Computed values

r2SCAN meta-GGA gives YSc₂InGa₂N₆ in #8 a CBM effective mass of 0.47 m_e.